Simulation summary

r2SCAN with half a core hole gives an O atom (neighbours Ga at 1.85 Å (which has 4 O), Zn at 1.91 Å (4 O), Zn at 1.98 Å (3 O); 2.44 Å from the defect) at an O vacancy (charge 0; the missing O was bonded to 1 Ga and 3 Zn; nearest metals Zn at 1.3 Å, Zn at 1.6 Å, Zn at 1.8 Å, Ga at 2.3 Å and Zn at 3.3 Å) in gallium zinc oxide (amorphous, 1 Ga per 5 Zn) (1 eV broadening, energy scale calibrated to ZnO's measured peak) (remark: such values missed their lab check; a learned potential made the glass) an oxygen K-edge XAS onset (0.25 Mb cross-section threshold) of 531.65 eV, an E<sub>centroid</sub> (O K-edge XAS, 528–548 eV) of 538.87 eV, a location of the 1st of 2 maxima in the O K-edge absorption cross-section of 535.4 eV and an O K-edge NEXAFS peak energy (2nd peak out of 2) of 543.4 eV.

optB88-vdW//rev-vdW-DF2 gives the reaction PtHF5* → PtF5* + H* on Pt(111) (remark: this method puts whole depositions too far uphill) a reaction energy E<sub>rxn</sub>, non-interacting separate adsorbates of -0.11 eV.

PBEsol predicts that pentatitanium trisilicide (Ti<sub>5</sub>Si<sub>3</sub>) (P6<sub>3</sub>/mcm) (Mn5Si3-type structure, in shear on (01-10) along [0001], other stresses relaxed) (remark: not checked against measurements) has a critical engineering shear strain at the stress peak of 23.2 %.

transition-state theory on rev-vdW-DF2 on r2SCAN+rVV10 geometries predicts that one Kr atom in a-Zr<sub>2</sub>Al<sub>2</sub>O<sub>7</sub> (remark: not checked against measurements; a learned potential made the glass; uncertain by an order of magnitude or more; a real film may be far more permeable; in some cells the gas only turns or shifts at the saddle, or a lower path may be missing, or what the saddle joins is unconfirmed, or the barrier is only a lower bound for its path) has a log10 of the permeation coefficient in mol/(m·s·Pa) (low-pressure limit, 25 °C, median of 5 cells) of -122.1, a log10 of the permeation coefficient in mol/(m·s·Pa) (low-pressure limit, 200 °C, median of 5 cells) of -82.3 and a log10 of the permeation coefficient in mol/(m·s·Pa) (low-pressure limit, 400 °C, median of 5 cells) of -62.2.

r²SCAN gives silicon replacing hafnium next to tantalum replacing hafnium (Si<sub>Hf</sub>–Ta<sub>Hf</sub>) in monoclinic hafnium dioxide (P2<sub>1</sub>/c) (charge -1) (remark: such values missed their lab check, which had only other elements) an initial-state chemical shift of the hafnium 4f binding energy for one atom 4.1 Å from the centre of the defect, referenced to the perfect lattice of -0.43 eV, an initial-state chemical shift of the hafnium 4f binding energy for one atom 4.8 Å from the centre of the defect, referenced to the perfect lattice of -0.08 eV, an initial-state chemical shift of the hafnium 4f binding energy for one atom 5.0 Å from the centre of the defect, referenced to the perfect lattice of -0.35 eV and an initial-state chemical shift of the hafnium 4f binding energy for one atom 5.2 Å from the centre of the defect, referenced to the perfect lattice of -0.07 eV.

HISS gives interstitial H close to the interface of HfO<sub>2</sub> on the In-terminated (001) surface of InP (0.5 Å into the amorphous HfO2 from interface 2, the lower cation-terminated (001) face of InP against HfO2, bonded to 1 H at charge +1, bonded to 1 Hf + 1 In at charge -1, Fermi level at the VBM of InP, against H2 molecules) (remark: one site in one model; not checked against measurements) a formation energy of the defect with charge q = -1 of 2.03 eV.

ωB97M-V//ωB97X-D3(BJ) gives gaseous Zr(GeH3)(NMe2)3 (name: tris(dimethylamido)(germyl)zirconium) a Zr 4d character of the excess-electron orbital in the relaxed anion of 85 %, a H 1s character of the excess-electron orbital in the relaxed anion of 5 %, a fraction of the relaxed anion's excess-electron orbital outside the occupied free-atom shells of 4 % and an RMS radius of the excess-electron orbital in the relaxed anion of 1.8 Å.

HSE06 ΔSCF on r2SCAN+rVV10 geometries predicts that a C atom (in C6H16N2Zr; bonded to 3 H and C; one of 2 alike) of the adsorbed product of the step O-H* + O-Zr(NEtMe)3* → (O)2Zr(NEtMe)2* + HNEtMe (earlier: Zr(NEtMe)4 binds at O-H and loses NEtMe as HNEtMe) on amorphous InGaZnO4 with 6.9 OH per nm² (coverage 0.86 per nm²) (remark: its lab check passed, but had no case like this; one small patch, and a learned potential made the glass; the surface is metastable, as it has a lower form; the product may have lower forms) has a C 1s BE (vs. E<sub>vac</sub> of the adsorbate-free surface, one-point calibration to experiment) of 289.22 eV.

r2SCAN+rVV10 predicts that the band of the symmetric Si-H stretch of SiH2 bonded to Si (one mode per cell) at the reacting site after the step Si2H6(g) → Si2H5* + H* (at the two atoms of one dimer (bare Si and bare Ge)) on (2×1) reconstruction of clean Si(001) (2.4 nm² cell) (remark: not checked against measurements; the product may have lower forms) has an infrared intensity per cell for polarization perpendicular to the surface of 6.9 km/mol.

HSE06 on r2SCAN geometries predicts that an O atom (bonded to 3 In at 2.05 to 2.18 Å) in amorphous indium gallium zinc oxide with an atomic ratio of In:Ga:Zn = 3:1:1 (defect-free, quenched sample 8) (remark: such values missed their lab check; a learned potential made the glass) has a C_Q(¹⁷O) of 5.49 MHz.

harmonic transition-state theory on rev-vdW-DF2 predicts that the decomposition of AlI<sub>3</sub>* to AlI<sub>2</sub>* + I* over Al/Ni-terminated NiAl(110) in the presence of coadsorbed PF<sub>3</sub> (3.2 nm⁻²) (0.94 nm² cell) (remark: this method missed its lab check on clean surfaces' barriers; the saddle has no imaginary mode on a rigid slab; the layer rearranges into a higher form than its reference, and a lower one may exist; any barrier to entering the layer is left out; an earlier saddle may be higher; may be too fast, as any rise to the separated fragments isn't counted) has a log10(reaction probability per collision from the gas) at 300 °C, site blocking by the layer ignored of 0.0.

PBEsol on rescaled r2SCAN geometries gives interstitial O paired with Cu substituting for Ru in elemental ruthenium (Ru) (P6<sub>3</sub>/mmc) (96-site supercell, 1.80 Å apart, sharing no host neighbours, O beside 3 Ru) (remark: not checked against measurements; the interaction reaches far, so further shells and periodic images may matter) a binding energy E<sub>b</sub> (positive values indicate an attractive interaction) of 0.537 eV.

r2SCAN+rVV10 gives an Nb cluster (n = 3) deposited on α-cristobalite SiO<sub>2</sub>(101) with 4.9 Q³ (single) silanols per nm² (lowest form found, unreacted with the surface) (remark: this method missed its lab check; may include a change of the surface itself; rests on an intact structure that is metastable against reacting with the surface) an energy gain per atom on clustering of isolated adatoms (positive if clustering is favorable) of 2.17 eV, an E<sub>detach</sub> (one atom to an isolated adatom) of 3.28 eV, a ΔE per atom relative to bulk metal of 3.55 eV and an E<sub>bind</sub> per atom, free-atom reference (positive = stable) of 3.21 eV.

DD-r2SCAN predicts that Ti on Si's site next to a vacancy of C in 4H-SiC (P63mc) (in its lowest form at each charge) (remark: the spin is unsure; not checked against measurements) has a (0/1+) defect level above the top of the valence band of 1.50 eV, a pressure derivative of the (+1/0) level position above the valence-band maximum of -3 meV/GPa and a pressure coefficient of the (+1/0) transition level relative to the conduction band, as depth below the CBM of 6 meV/GPa.

HSE06 predicts that gold replacing aluminum (Au<sub>Al</sub>) in wurtzite aluminium nitride (P6<sub>3</sub>mc) (charge +1, spin 3/2, about C3v symmetry, nucleus: Al with 4 N at 1.87 to 1.91 Å, 3.15 Å from the atom with the most spin, mean of 3 alike) (remark: the isotropic part lacks core polarization) has an isotropic ²⁷Al HFCC of -3.26 MHz and a b(²⁷Al) = (A<sub>∥</sub> − A<sub>iso</sub>)/2 of 0.47 MHz.

r2SCAN+rVV10 gives the band of the antisymmetric N-H stretch of weakly hydrogen-bonded NH2 bonded to Si (one mode per cell) at the reacting site after the step N-H* + Hf(NMe2)4 → N-Hf(NMe2)3* + HNMe2 on amorphous Si<sub>3</sub>N<sub>4</sub> surface terminated with 4.3 NH<sub>2</sub> and 4.3 NH groups per nm² (1.2 nm² cell) (remark: not checked against measurements; one small patch, and a learned potential made the glass; the product may have lower forms) an infrared intensity per cell for polarization perpendicular to the surface of 1.9 km/mol.

r²SCAN predicts that Zn on Al's site near the interface of amorphous Al2O3 on amorphous In3GaZn2O8 (1.3 Å into the amorphous Al2O3 from interface 1, at a site bonded to 4 O) (remark: one site in one model; a metastable level in HSE06; the glass itself may hold the carrier; the same calculation in HSE06 missed its lab check) has a (0/-1) charge transition level above the VBM of amorphous In<sub>3</sub>GaZn<sub>2</sub>O<sub>8</sub> of 0.30 eV.

HISS gives H_i defect in amorphous Al-Sn-Zn oxide, cation ratio Al:Sn:Zn = 1:2:4 (remark: a learned potential made the glass; not checked against measurements; some of its traps are shallow in r2SCAN, and may ionise in a larger cell) a standard deviation across sites of the energy of a hydroxyl next to two trapped electrons relative to the hydride in charge state -1 of 0.44 eV.

r²SCAN predicts that zinc replacing gallium next to a lithium interstitial defect (Zn<sub>Ga</sub>–Li<sub>i</sub>) in zincblende gallium monoarsenide (charge 0, C2v symmetry, atom: the defect's Li, with 4 As, 1 Zn and 5 Ga as neighbours) has an Einstein frequency along the stiffest axis (all other atoms fixed) of 384 cm-1, a second-highest vibrational wavenumber from the single-atom partial Hessian (all other atoms frozen) of 360 cm-1 and a single-atom vibrational frequency in the softest direction with all other atoms frozen of 344 cm-1.

binary-encounter-Bethe (BEB) theory on G0W0 levels//ωB97X-D3(BJ) gives gaseous TiH (name: titanium monohydride) (remark: not checked against measurements) a Maxwellian EII rate coefficient at kT_e = 2 eV of 1.2e-15 m³/s, a Maxwellian EII rate coefficient at kT_e = 3 eV of 5.4e-15 m³/s, a Maxwellian EII rate coefficient at kT_e = 5 eV of 2.1e-14 m³/s and a Maxwellian EII rate coefficient at kT_e = 10 eV of 6.8e-14 m³/s.

r2SCAN+rVV10 + harmonic transition-state theory on rescaled r2SCAN geometries and vibrations gives N<sub>i</sub> migration in tantalum disilicide (TaSi<sub>2</sub>) (P6<sub>2</sub>22) (in the fastest direction, within the (001) plane, under 1 bar of N2, as if the solution stayed dilute and no compound formed) (remark: not checked against measurements; a lower path may have been missed) a log₁₀ of the permeability Φ (atoms m⁻¹ s⁻¹) at 100 °C of -18.2, a log₁₀ of the permeability Φ (atoms m⁻¹ s⁻¹) at 400 °C of -2.2 and a log₁₀ of the permeability Φ (atoms m⁻¹ s⁻¹) at 800 °C of 5.3.

HSE06 on r2SCAN geometries predicts that an O atom (bonded to 1 In and 2 Ga; 2.78 Å from the defect) at an O vacancy holding one H (charge +1; as H on metal; the missing O was bonded to 1 In and 3 Ga; nearest metals Ga at 1.9 Å, Ga at 1.9 Å, Ga at 2.4 Å, In at 2.7 Å and Ga at 3.2 Å) in indium gallium oxide (amorphous, 1 In per 2 Ga) (remark: such values missed their lab check; a learned potential made the glass) has a C_Q(¹⁷O) of 4.28 MHz.

ωB97M-V/C-PCM//B3LYP-D4 predicts that the aqueous etch step in which acetic acid breaks the Mo-O bond of the MoO<sub>3</sub> model cluster MoO<sub>2</sub>(OH)-OMoO<sub>2</sub>OH (3 further explicit waters, etchant at 1 mol/L, a second alternative to the lowest path found, a path on which the metal first binds the new group) (remark: this method missed its lab check; the metal has fewer neighbors than in many solids, so may react far more easily than its film; the metal may hold too few waters; ωB97M-V's barriers on metals are below measured ones; forms with a further bridge, which can be much lower, were left out) has a Gibbs energy of activation at 25 °C taken as the largest increase from the reactants or any preceding minimum of 69.6 kJ mol⁻¹.

LC-ωPBE-D3(BJ)/SMD//B3LYP-D4 with no outer waters gives the aqueous conversion of [WO2(C3H3O4)2(H2O)] (distorted octahedral, singlet, ligand bound by 3 carboxyl O, protonated at carboxyl O ×2) to [WO2(C3H3O4)(C3H4O4)(OH)] (octahedral, singlet, ligand bound by 3 carboxyl O, protonated at carboxyl O ×3) (balanced by liquid water; ligand, in any protonation state: malonate) (remark: not checked against measurements) a standard Gibbs energy change at 25 °C of -12.9 kJ mol⁻¹.

r²SCAN predicts that a Zn atom (bonded to 4 O; 3.53 Å from the defect) at interstitial H (charge +1; as a hydroxyl; nearest metals Zn at 2.3 Å, Zn at 2.4 Å, In at 2.7 Å, Zn at 2.9 Å and Zn at 3.2 Å) in indium zinc oxide (amorphous, 1 In per 3 Zn) (remark: such values missed their lab check; a learned potential made the glass; includes a lasting rearrangement of the glass) has an electric quadrupole interaction constant C_Q(⁶⁷Zn) of 18.6 MHz and a quadrupolar asymmetry parameter η<sub>Q</sub> of 0.19.

r2SCAN molecular dynamics gives the recoil ejection of Br from the surface of initially bare Mo(110), then modified (added Br: 3.6 per nm²) (kick along the outward normal to the Br atom, which has 3 Br-Mo bonds to the surface and is outermost, 0.84 nm² cell at 0 K) (remark: not checked against measurements) a residual outward E<sub>k</sub> of escaped Br (est., E<sub>recoil</sub> = 4.458 eV) of 0.17 eV and a residual outward E<sub>k</sub> of escaped Br (est., E<sub>recoil</sub> = 6.124 eV) of 1.86 eV.

RPBE//r2SCAN+rVV10 predicts that the reaction Ni(CO)4 → Ni(CO)3* + CO (neutral ligand's displacement) on OH-terminated α-Al<sub>2</sub>O<sub>3</sub>(0001) with a bridging-OH coverage of 15.3 per nm² (1.37 nm² cell) (remark: not checked against measurements) has an activation barrier from the adsorbed state of 1.10 eV, a saddle-point energy relative to the separated reactants of 1.42 eV, an E<sub>a</sub>,rev (from adsorbed products) of 0.25 eV and an overall reaction barrier, maximum energy rise from any state to a subsequent state, including product desorption of 1.42 eV.

transition-state theory on r2SCAN+rVV10 gives the reaction InMe3 → InMe2* + Me* (dissociative adsorption) on rutile-phase TiO<sub>2</sub>(110) without adsorbates (1.15 nm² cell) (remark: this method missed its lab check on barriers; sensitive to the slab's thickness) a lg(k/s⁻¹), adsorbed state → TS, at 100 °C of 11.3, a lg(k/s⁻¹), adsorbed state → TS, at 200 °C of 11.6, a lg(k/s⁻¹), adsorbed state → TS, at 300 °C of 11.8 and a lg(k/s⁻¹), adsorbed state → TS, at 400 °C of 12.0.

optB88-vdW//rev-vdW-DF2 predicts that the reaction RuCl2(CO)3* + AlH2* → RuCl(CO)3* + AlH2Cl* on Al/Ru-terminated RuAl(110) (remark: this method puts whole depositions too far uphill) has a reaction energy E<sub>rxn</sub>, non-interacting separate adsorbates of -1.46 eV.

HSE06 predicts that aluminum replacing boron next to a boron antisite on the nitrogen site (Al<sub>B</sub>–B<sub>N</sub>) in h-boron nitride (at the measured lattice, charge -1, spin 1/2, about Cs symmetry, nucleus: N with 2 B at 1.41 Å and 1 Al at 1.77 Å, 3.13 Å from the atom with the most spin, mean of 2 alike) has an isotropic hyperfine parameter A<sub>iso</sub> of ¹⁴N of 5.17 MHz, a ¹⁴N dipolar HFCC A<sub>dip</sub> (A∥ = A<sub>iso</sub> + 2A_dip) of 0.97 MHz, a C<sub>Q</sub>(¹⁴N) of -1.90 MHz, an electric field gradient asymmetry parameter of 0.08, a Voronoi spin population of the atom of 0.016 electrons and a N<sub>s</sub>↑ − N<sub>s</sub>↓ in the atom's PAW sphere of 0.002 electrons.

r2SCAN+rVV10 on rescaled r2SCAN geometries predicts that interstitial B in Ni2Al3 (P-3m1) (most stable site, B taken from B2H6 with release of H2) (remark: not checked against measurements; the lowest interstitial has a host atom off its site, which may take a high barrier to reach; in the undisturbed crystal it would dissolve less, bind to vacancies more strongly and perhaps move faster) has a solution energy without ZPE correction of 1.68 eV and an energy of solution corrected for zero-point vibrations using r2SCAN frequencies of 1.29 eV.

r²SCAN gives W on a Si site at the Σ5 (310)[001] symmetric tilt grain boundary of CaF2-type CoSi<sub>2</sub> (one solute atom per 0.89 nm²) (remark: not checked against measurements; the fracture surfaces are metastable; the host has moments that may be an artifact) a free-surface minus interface segregation energy per solute atom (Rice-Wang, negative = embrittling), with the solute at its as-cleaved surface site of 0.88 eV, a work of separation with solute minus that without, per area (solute not moved to another surface site after cleavage) of 0.16 J/m² and an E<sub>seg</sub>^FS (substitutional in bulk CoSi<sub>2</sub> → as-cleaved surface site, negative = bound) of 0.23 eV.